With DFT (PBEsol), we obtain for Mg3HfTi2Pd6 (Cmmm) (remark: doubtful: the cell and its end members may not have kept one structure) an energy of mixing from MgHfPd2 and MgTiPd2 in the P4/mmm structure of 8.758 meV/atom.